Within PET-OMat-S+D3(BJ) (machine-learned potential), the (010) surface of Rb2Se5 (C2/m) (21.2 Å film) is found to have a surface energy of 0.4 J/m2. The (110) surface of monoclinic Ge1 O4 Ti1 (C2/m, No. 12) (film thickness 3.5 Å) was studied in HISS (remark: doubtful: it includes the strain energy of another functional's geometry), where its surface energy equals 0.6 J/m2. The (010) surface of orthorhombic Ru1 Ti3 (Cmcm, No. 63) (film thickness 8.8 Å) was studied in DFT-HSE06 (remark: doubtful: it includes the strain energy of another functional's geometry), where its surface energy equals 2.1 J/m2. The (11-20) surface of Sc2SbSe (P-6m2) (9.8 Å film) was studied in DFT-r2SCAN, where its surface energy equals 1.0 J/m2. Within DFT-r2SCAN, the (110) surface of tetragonal Al3 Co2 Fe1 (P4/mmm, No. 123) (film thickness 6.0 Å) (remark: doubtful) is found to have a surface energy of 2.1 J/m2. Within rMS-RPBEl, the (100) surface of CrAu8Ag2 (P-1) (9.8 Å film) (remark: not the ground state; doubtful: it includes the strain energy of another functional's geometry) is found to have a surface energy of 1.0 J/m2. Within DFT-r2SCAN, the (10-11) surface of Sr4Te3 (R-3m) (11.9 Å film) is found to have a surface energy of 0.8 J/m2. The (11-20) surface of rhombohedral Ge3 Sn1 (R-3, No. 148) (film thickness 15.5 Å) was studied in MACE-MPA-0 (machine-learned potential), where its surface energy equals 0.6 J/m2. Within PET-OMat-S (machine-learned potential), the (100) surface of monoclinic Pb4 S1 Te3 (C2/m, No. 12) (film thickness 21.8 Å) is found to have a surface energy of 0.4 J/m2. Within DFT-r2SCAN, the (110) surface of BaCd2 (Imma) (4.4 Å film) is found to have a surface energy of 0.6 J/m2. The (110) surface of tetragonal O2 Rb1 Sc1 (I-42d, No. 122) (film thickness 10.5 Å) was studied in DFT (LDA) (remark: doubtful: it includes the strain energy of another functional's geometry), where its surface energy equals 1.1 J/m2. Within PET-OMAD-S (machine-learned potential), the (010) surface of orthorhombic Ag5 Ir1 Sc6 (Cmmm, No. 65) (film thickness 21.4 Å) is found to have a surface energy of 1.1 J/m2. The (11-20) surface of trigonal Al3 As2 In1 N2 (P3m1, No. 156) (film thickness 5.5 Å) was studied in DFT-r2SCAN (remark: doubtful: it includes the strain energy of another functional's geometry), where its surface energy equals 0.7 J/m2. The (001) surface of cubic C1 Y2 (Fd-3m, No. 227) (film thickness 5.1 Å) was studied in DFT (LDA) (remark: doubtful: it includes the strain energy of another functional's geometry), where its surface energy equals 1.2 J/m2. The (001) surface of oP10-CrB4 (film thickness 7.1 Å) was studied in BEEF-vdW (remark: doubtful: it includes the strain energy of another functional's geometry), where its surface energy equals 3.3 J/m2. Within DFT-HSE06, the (100) surface of Ga4AlN3P2 (C2) (15.4 Å film) (remark: doubtful: it includes the strain energy of another functional's geometry) is found to have a surface energy of 2.1 J/m2. The (11-20) surface of trigonal Be1 Mg1 Se2 (P3m1, No. 156) (film thickness 5.8 Å) was studied in PBEsol+D3(BJ) (remark: doubtful: it includes the strain energy of another functional's geometry), where its surface energy equals 0.7 J/m2. The (100) surface of SrPtGa3 (I4mm) (13.1 Å film) was studied in DFT-HSE06 (remark: doubtful: it includes the strain energy of another functional's geometry), where its surface energy equals 0.9 J/m2. The (010) surface of orthorhombic Al2 C3 Th2 (Pnnm, No. 58) (film thickness 5.8 Å) was studied in PET-MAD-S 1.6 (machine-learned potential), where its surface energy equals 2.1 J/m2. Within r²SCAN+rVV10, the (11-20) surface of rhombohedral Au1 Co1 O2 (R-3m, No. 166) (film thickness 4.3 Å) is found to have a surface energy of 1.6 J/m2. Within SCAN+rVV10, the (010) surface of monoclinic Au1 Cd1 K1 S2 (P2/c, No. 13) (film thickness 10.7 Å) (remark: doubtful: it includes the strain energy of another functional's geometry) is found to have a surface energy of 0.6 J/m2. Within GAM, the (010) surface of Mn2TiS4 (Cm) (8.0 Å film) (remark: doubtful: it includes the strain energy of another functional's geometry) is found to have a surface energy of 0.0 J/m2. The (10-10) surface of hexagonal Ga3 Mn1 Y2 (P63/mmc, No. 194) (film thickness 4.8 Å) was studied in DFT-PBEsol, where its surface energy equals 1.2 J/m2. The (110) surface of cubic Al1 Cu1 Ni1 Ti1 (F-43m, No. 216) (film thickness 8.3 Å) was studied in DFT-PBEsol, where its surface energy equals 2.1 J/m2. The (010) surface of monoclinic Ge1 Se2 Te3 Y6 (C2/m, No. 12) (film thickness 6.2 Å) was studied in HSE12s (remark: doubtful: it includes the strain energy of another functional's geometry), where its surface energy equals 0.8 J/m2. Within BLYP, the (11-20) surface of rhombohedral Ge2 Se1 Te1 (R3m, No. 160) (film thickness 8.2 Å) (remark: doubtful: it includes the strain energy of another functional's geometry) is found to have a surface energy of 0.0 J/m2. Within DFT-PBEsol, the (11-20) surface of rhombohedral Co3 Pd1 Ti4 (R-3m, No. 166) (film thickness 6.3 Å) is found to have a surface energy of 1.8 J/m2. Within DFT (LDA), the (11-20) surface of rhombohedral C4 V3 Zr1 (R-3m, No. 166) (film thickness 6.0 Å) (remark: doubtful: it includes the strain energy of another functional's geometry) is found to have a surface energy of 3.4 J/m2. Within DFT-HSE06, the (11-20) surface of CoPt2Cu (R3m) (5.3 Å film) (remark: doubtful: it includes the strain energy of another functional's geometry) is found to have a surface energy of 1.8 J/m2. Within r²SCAN+rVV10, the (110) surface of tetragonal C1 Ge2 (I41/amd, No. 141) (film thickness 11.0 Å) (remark: doubtful: it includes the strain energy of another functional's geometry) is found to have a surface energy of 1.5 J/m2. Within PET-OMAD-S (machine-learned potential), the (11-20) surface of hexagonal In1 Sc2 Se1 (P63/mmc, No. 194) (film thickness 7.3 Å) is found to have a surface energy of 1.0 J/m2. The (010) surface of monoclinic Al1 As1 Ga1 Sb1 (Cm, No. 8) (film thickness 5.3 Å) was studied in DFT-HSE06 (remark: doubtful: it includes the strain energy of another functional's geometry), where its surface energy equals 0.2 J/m2.